orthorhombic IrSbS(100) slab in Pca21, orthorhombic, t_film = 6.0 Å by DFT-HSE06 → ionization potential 5.21 eV